Simulation summary

cubic diamond (carbon), $\mathrm{B_{C}}$–$\mathrm{Al_{C}}$, charge -1, spin 1/2, about C3v symmetry, nucleus: C with 1 B at 1.54 Å and 3 C at 1.54 Å, 1.54 Å from the atom with the most spin, mean of 3 alike by HSE06 → isotropic ¹³C hyperfine coupling constant -10.7 MHz, b(¹³C) (where A∥ = a + 2b) 2.73 MHz, local spin population from Voronoi analysis 0.018 electrons, s contribution to the site's PAW-sphere spin magnetisation -0.002 electrons, PAW-sphere p spin population of the atom 0.001 electrons
4H-carborundum [P6$_{3}$mc, no. 186], $\mathrm{Sc_{Si}}$–$\mathrm{F_{C}}$, 4H polytype, charge +1, spin 1/2, on the hexagonal site of C and the quasi-cubic site of Si, about Cs symmetry, nucleus: C with 4 Si at 1.86 to 1.90 Å, 1.86 Å from the atom with the most spin, mean of 2 alike by r2SCAN on HSE06 geometries (remark: in a test radical the isotropic part was over 25% off the all-electron value) → isotropic ¹³C hyperfine coupling constant 10.3 MHz, b(¹³C) (where A∥ = a + 2b) 3.89 MHz
alpha-quartz SiO2 [P3221], C on O's site next to interstitial Cu, charge +2, spin 1/2, about C1 symmetry, nucleus: C with 2 Si at 1.84 to 1.85 Å and 1 Cu at 2.11 Å, part of the defect and with the most spin by DD-PBE0 on HSE06 geometries (remark: may be spin-contaminated) → isotropic ¹³C hyperfine coupling constant 101 MHz, b(¹³C) (where A∥ = a + 2b) -65.7 MHz, local spin population from Voronoi analysis 1.451 electrons